compound & system & method & remark & result \\
\hline
reaction Ir(C2H4)2(acac)* + H* → Ir(C2H4)2* + Hacac* on Ir(100) & Hacac: acetylacetone (enol), acac: acetylacetonate & optB88-vdW//rev-vdW-DF2 & the same calculation in rev-vdW-DF2 missed its lab check; the saddle is only one stage's, and another may be higher; DFT didn't follow the whole path; an earlier saddle may be higher & E$_a$ relative to separately adsorbed reactants 0.92 eV \\
reaction H$_2$O* + I* → HI* + OH* on Mo(110) precovered with 6.2 I per nm² & 1.12 nm² cell & RPBE//rev-vdW-DF2 & the path may rise further; only an estimate, as no saddle converged; the top lies below the separated reactants or products & E$_a$ relative to separately adsorbed reactants 0.73 eV; reverse activation energy relative to the separately adsorbed products -0.40 eV \\
reaction Rh(EtCp)(cod)* + O* → Rh(cod)* + cyclo[C(CH2CH3)CH(O)CHCHCH]* on Rh(100) & cod: 1,5-cyclooctadiene & RPBE//rev-vdW-DF2 & an adsorbed state has a lower form, perhaps behind a barrier; only an estimate, as no saddle converged & E$_a$ relative to separately adsorbed reactants 0.52 eV \\
step in which adsorbed NH$_2$ and adsorbed O react to give adsorbed NH and adsorbed OH on Hf/N-terminated HfN(100) & - & RPBE//rev-vdW-DF2 & - & E$_a$ relative to separately adsorbed reactants 0.51 eV \\
reaction N$_2$H$_4$* + Cl* → NH$_2$NH* + HCl* on Ru(0001) precovered with 5.9 Cl per nm² & 1.02 nm² cell & optB88-vdW//rev-vdW-DF2 & the same calculation in rev-vdW-DF2 missed its lab check on clean surfaces' barriers & E$_a$ relative to separately adsorbed reactants 1.85 eV; reverse activation energy relative to the separately adsorbed products 0.85 eV \\
reaction Zr(Cp)* + H* → Zr* + CpH* on Al-terminated D023-ZrAl3(110) & - & RPBE//rev-vdW-DF2 & a lower minimum lies just before the saddle; only an estimate, as no saddle converged & E$_a$ relative to separately adsorbed reactants 3.61 eV \\
surface step Al(CH$_3$)* + H* → Al* + CH$_4$* on a RuAl(110) surface terminated by both Al and Ru & - & rev-vdW-DF2 & this method missed its lab check & E$_a$ relative to separately adsorbed reactants 1.70 eV \\
AlH(CH$_3$)$_2$* + CuCl* -> AlH(CH$_3$)$_2$Cl* + Cu* on Al/Cu-terminated η2 CuAl (001) (lattice parameters b < c < a) & - & rev-vdW-DF2 & this method missed its lab check & E$_a$ relative to separately adsorbed reactants 0.55 eV \\
the reaction AlI2* + CuI* → AlI3* + Cu* on Al/Cu-terminated θ-CuAl2(101) & - & optB88-vdW//rev-vdW-DF2 & the same calculation in rev-vdW-DF2 missed its lab check; a lower path, on which other bonds change too, may exist; only an estimate, as no saddle converged & E$_a$ relative to separately adsorbed reactants 0.38 eV \\
reaction Zr(N(CH3)2)3(Cp)* + H* → Zr(N(CH3)2)3* + CpH* on Si-terminated ZrSi2(021) (axes c < a < b) & - & optB88-vdW//rev-vdW-DF2 & the same calculation in rev-vdW-DF2 missed its lab check; a much lower path may exist; only an estimate, as no saddle converged & E$_a$ relative to separately adsorbed reactants 1.92 eV \\
the reaction SiH4* + Cl* → SiH3* + HCl* on Si-terminated HfSi(210) (axes b < c < a) & - & rev-vdW-DF2 & this method missed its lab check; the path's real top is probably higher; only an estimate, as no saddle converged; a reactant or product has no intact minimum & E$_a$ relative to separately adsorbed reactants 1.96 eV \\